First-principles data

[detailed balance with unit sticking on rev-vdW-DF2] SiCl(CH3)3 on the (111) surface of iridium (remark: this method missed its lab check on binding energies): log10 k_des (s⁻¹) at 200 °C = 9.9, log10 k_des (s⁻¹) at 300 °C = 10.8, log10 k_des (s⁻¹) at 400 °C = 11.5
[detailed balance with unit sticking on optB88-vdW//rev-vdW-DF2] TaF3 adsorbed on Si-terminated TaSi2(10-12) (remark: the same calculation in rev-vdW-DF2 missed its lab check on binding energies; some starts fell apart, so it may be short-lived): log10 k_des (s⁻¹) at 200 °C = -14.3, log10 k_des (s⁻¹) at 300 °C = -8.8, log10 k_des (s⁻¹) at 400 °C = -5.0
[detailed balance with unit sticking on r²SCAN+rVV10//rev-vdW-DF2] CpH adsorbed on Al-terminated θ-CuAl2(001) (remark: the same calculation in rev-vdW-DF2 missed its lab check on binding energies): log10 k_des (s⁻¹) at 200 °C = 0.1, log10 k_des (s⁻¹) at 300 °C = 3.2, log10 k_des (s⁻¹) at 400 °C = 5.3
[detailed balance with unit sticking on r²SCAN+rVV10//rev-vdW-DF2] cyclo-C(CCH)CHCHCHCHCH adsorbed on Mo(110) (remark: the same calculation in rev-vdW-DF2 missed its lab check on binding energies): log10 k_des (s⁻¹) at 200 °C = -46.3, log10 k_des (s⁻¹) at 300 °C = -34.8, log10 k_des (s⁻¹) at 400 °C = -26.8
[detailed balance with unit sticking on rev-vdW-DF2] Al(CH3CH(CH2)CH3)F2 fragment on the aluminum/Ir-terminated IrAl(110) surface (remark: this method missed its lab check on binding energies): log10 k_des (s⁻¹) at 200 °C = -4.4, log10 k_des (s⁻¹) at 300 °C = -0.4, log10 k_des (s⁻¹) at 400 °C = 2.3
[detailed balance with unit sticking on r²SCAN+rVV10//rev-vdW-DF2] AlCpI2 adsorbed on Al-terminated γ-TiAl(110) (remark: the same calculation in rev-vdW-DF2 missed its lab check on binding energies; some starts fell apart, so it may be short-lived; the slab's lower magnetic state isn't used): log10 k_des (s⁻¹) at 200 °C = -2.0, log10 k_des (s⁻¹) at 300 °C = 1.3, log10 k_des (s⁻¹) at 400 °C = 3.7
[detailed balance with unit sticking on rev-vdW-DF2] Ti(C6H6)2 on Si-terminated TiSi(210) (b < c < a setting) (remark: this method missed its lab check on binding energies): log10 k_des (s⁻¹) at 200 °C = 6.4, log10 k_des (s⁻¹) at 300 °C = 8.1, log10 k_des (s⁻¹) at 400 °C = 9.3
[detailed balance with unit sticking on optB88-vdW//rev-vdW-DF2] CF2O on the (111) surface of rhodium (remark: the same calculation in rev-vdW-DF2 missed its lab check on binding energies): log10 k_des (s⁻¹) at 200 °C = 11.0, log10 k_des (s⁻¹) at 300 °C = 12.1, log10 k_des (s⁻¹) at 400 °C = 12.8
[detailed balance with unit sticking on r²SCAN+rVV10//rev-vdW-DF2] MoOCl2 adsorbed on Si-terminated t-MoSi2(112) (remark: the same calculation in rev-vdW-DF2 missed its lab check on binding energies; some starts fell apart, so it may be short-lived): log10 k_des (s⁻¹) at 200 °C = -26.2, log10 k_des (s⁻¹) at 300 °C = -18.4, log10 k_des (s⁻¹) at 400 °C = -12.9
[detailed balance with unit sticking on rev-vdW-DF2] RuCp2 adsorbed on Al-terminated RuAl(100) (remark: this method missed its lab check on binding energies): log10 k_des (s⁻¹) at 200 °C = 10.6, log10 k_des (s⁻¹) at 300 °C = 11.4, log10 k_des (s⁻¹) at 400 °C = 12.0
[detailed balance with unit sticking on r²SCAN+rVV10//rev-vdW-DF2] TiI4 on a C54 TiSi2(131) surface terminated by both Si and Ti atoms (indexed with a < b < c) (remark: the same calculation in rev-vdW-DF2 missed its lab check on binding energies; some starts fell apart, so it may be short-lived): log10 k_des (s⁻¹) at 200 °C = -26.5, log10 k_des (s⁻¹) at 300 °C = -18.8, log10 k_des (s⁻¹) at 400 °C = -13.4
[detailed balance with unit sticking on rev-vdW-DF2] Si2H6 on Si-terminated HfSi(210) (b < c < a setting) (remark: this method missed its lab check on binding energies): log10 k_des (s⁻¹) at 200 °C = -0.2, log10 k_des (s⁻¹) at 300 °C = 2.8, log10 k_des (s⁻¹) at 400 °C = 5.0
[detailed balance with unit sticking on r²SCAN+rVV10//rev-vdW-DF2] SiF2 on the (110) surface of tungsten (remark: the same calculation in rev-vdW-DF2 missed its lab check on binding energies): log10 k_des (s⁻¹) at 200 °C = -14.8, log10 k_des (s⁻¹) at 300 °C = -9.4, log10 k_des (s⁻¹) at 400 °C = -5.5
[detailed balance with unit sticking on optB88-vdW//rev-vdW-DF2] (CH3)2NNH2 adsorbed on Ni(111) (remark: the same calculation in rev-vdW-DF2 missed its lab check on binding energies): log10 k_des (s⁻¹) at 200 °C = 3.0, log10 k_des (s⁻¹) at 300 °C = 5.5, log10 k_des (s⁻¹) at 400 °C = 7.3
[detailed balance with unit sticking on optB88-vdW//rev-vdW-DF2] atomic Cl adsorbed on Si/Ti-terminated Ti5Si3(0001) (remark: the same calculation in rev-vdW-DF2 missed its lab check on binding energies; the program warned about an electronic state): log10 k_des (s⁻¹) at 200 °C = -38.6, log10 k_des (s⁻¹) at 300 °C = -29.3, log10 k_des (s⁻¹) at 400 °C = -22.8
[detailed balance with unit sticking on r²SCAN+rVV10//rev-vdW-DF2] SiH3N(C(CH3)(NCH(CH3)2))(CH(CH3)2) on Si-terminated NiSi2(111) (remark: the same calculation in rev-vdW-DF2 missed its lab check on binding energies): log10 k_des (s⁻¹) at 200 °C = 11.6, log10 k_des (s⁻¹) at 300 °C = 12.7, log10 k_des (s⁻¹) at 400 °C = 13.4
[detailed balance with unit sticking on optB88-vdW//rev-vdW-DF2] SiF2I2 adsorbed on Ni-terminated δ-Ni2Si(100) (axes b < a < c) (remark: the same calculation in rev-vdW-DF2 missed its lab check on binding energies): log10 k_des (s⁻¹) at 200 °C = 2.3, log10 k_des (s⁻¹) at 300 °C = 4.8, log10 k_des (s⁻¹) at 400 °C = 6.6
[detailed balance with unit sticking on optB88-vdW//rev-vdW-DF2] PF3 on the (111) surface of platinum (remark: the same calculation in rev-vdW-DF2 missed its lab check on binding energies): log10 k_des (s⁻¹) at 200 °C = -0.6, log10 k_des (s⁻¹) at 300 °C = 2.4, log10 k_des (s⁻¹) at 400 °C = 4.4
[detailed balance with unit sticking on rev-vdW-DF2] cyclo-C(CH2CH3)CH2CH2CHCHCH adsorbed on Ru(10-15) (remark: this method missed its lab check on binding energies): log10 k_des (s⁻¹) at 200 °C = -15.2, log10 k_des (s⁻¹) at 300 °C = -9.3, log10 k_des (s⁻¹) at 400 °C = -5.2
[detailed balance with unit sticking on rev-vdW-DF2] AlH(CH3)I on Al/Sc-terminated Al3Sc(111) (remark: this method missed its lab check on binding energies; some starts fell apart, so it may be short-lived): log10 k_des (s⁻¹) at 200 °C = -2.5, log10 k_des (s⁻¹) at 300 °C = 0.9, log10 k_des (s⁻¹) at 400 °C = 3.3
[detailed balance with unit sticking on RPBE//rev-vdW-DF2] SiF2 on Ni/Si-terminated NiSi(111) (remark: the same calculation in rev-vdW-DF2 missed its lab check on binding energies; some starts fell apart, so it may be short-lived): log10 k_des (s⁻¹) at 200 °C = -0.5, log10 k_des (s⁻¹) at 300 °C = 2.5, log10 k_des (s⁻¹) at 400 °C = 4.6
[detailed balance with unit sticking on rev-vdW-DF2] Al(CH3)Cl2 adsorbed on Al-terminated Al3Ti(110) (remark: this method missed its lab check on binding energies): log10 k_des (s⁻¹) at 200 °C = -1.2, log10 k_des (s⁻¹) at 300 °C = 1.9, log10 k_des (s⁻¹) at 400 °C = 4.1
[detailed balance with unit sticking on rev-vdW-DF2] C2H6 adsorbed on Co/Si-terminated CoSi2(110) (remark: this method missed its lab check on binding energies): log10 k_des (s⁻¹) at 200 °C = 11.7, log10 k_des (s⁻¹) at 300 °C = 12.0, log10 k_des (s⁻¹) at 400 °C = 12.2
[detailed balance with unit sticking on rev-vdW-DF2] CH4 on the (0001) surface of cobalt (remark: this method missed its lab check on binding energies): log10 k_des (s⁻¹) at 200 °C = 11.5, log10 k_des (s⁻¹) at 300 °C = 11.5, log10 k_des (s⁻¹) at 400 °C = 11.5
[detailed balance with unit sticking on optB88-vdW//rev-vdW-DF2] TaCl4 adsorbed on Al-terminated Al3Ta(110) (remark: the same calculation in rev-vdW-DF2 missed its lab check on binding energies; the program warned about an electronic state): log10 k_des (s⁻¹) at 200 °C = -16.2, log10 k_des (s⁻¹) at 300 °C = -10.2, log10 k_des (s⁻¹) at 400 °C = -6.1
[detailed balance with unit sticking on rev-vdW-DF2] CH3CCH adsorbed on Si-terminated MnP-type RhSi(011) (axes b < a < c) (remark: this method missed its lab check on binding energies): log10 k_des (s⁻¹) at 200 °C = -3.6, log10 k_des (s⁻¹) at 300 °C = 0.1, log10 k_des (s⁻¹) at 400 °C = 2.7
[detailed balance with unit sticking on RPBE//rev-vdW-DF2] CHCCHO on the (111) surface of copper (remark: the same calculation in rev-vdW-DF2 missed its lab check on binding energies): log10 k_des (s⁻¹) at 200 °C = 11.3, log10 k_des (s⁻¹) at 300 °C = 12.5, log10 k_des (s⁻¹) at 400 °C = 13.3
[detailed balance with unit sticking on rev-vdW-DF2] cyclo[CH2CH2CH2CH2CH2] adsorbed on Si-terminated ZrSi2(021) (axes c < a < b) (remark: this method missed its lab check on binding energies): log10 k_des (s⁻¹) at 200 °C = 11.9, log10 k_des (s⁻¹) at 300 °C = 12.5, log10 k_des (s⁻¹) at 400 °C = 12.9
[detailed balance with unit sticking on r²SCAN+rVV10//rev-vdW-DF2] Co(Me-amd)2 adsorbed on Co/Si-terminated CoSi(100), Me-amd: N,N'-dimethylacetamidinate (remark: the same calculation in rev-vdW-DF2 missed its lab check on binding energies; the energy of spin polarization is rev-vdW-DF2's; may be bound too weakly, as this method favours another spin; the slab's lower magnetic state isn't used): log10 k_des (s⁻¹) at 200 °C = -28.3, log10 k_des (s⁻¹) at 300 °C = -19.2, log10 k_des (s⁻¹) at 400 °C = -12.9
[detailed balance with unit sticking on optB88-vdW//rev-vdW-DF2] SiH2I2* on Si-terminated NbSi2(10-12) (remark: the same calculation in rev-vdW-DF2 missed its lab check on binding energies; an adsorbate has partly split; some starts fell apart, so it may be short-lived): log10 k_des (s⁻¹) at 200 °C = 1.5, log10 k_des (s⁻¹) at 300 °C = 4.1, log10 k_des (s⁻¹) at 400 °C = 5.9
[detailed balance with unit sticking on RPBE//rev-vdW-DF2] AlH2F on Al/Co-terminated CoAl(110) (remark: the same calculation in rev-vdW-DF2 missed its lab check on binding energies): log10 k_des (s⁻¹) at 200 °C = -14.6, log10 k_des (s⁻¹) at 300 °C = -9.3, log10 k_des (s⁻¹) at 400 °C = -5.6
[detailed balance with unit sticking on optB88-vdW//rev-vdW-DF2] AlCl2I adsorbed on Al/Rh-terminated RhAl(110) (remark: the same calculation in rev-vdW-DF2 missed its lab check on binding energies; a pose with a barely broken bond is lower; some starts fell apart, so it may be short-lived): log10 k_des (s⁻¹) at 200 °C = -7.6, log10 k_des (s⁻¹) at 300 °C = -3.4, log10 k_des (s⁻¹) at 400 °C = -0.5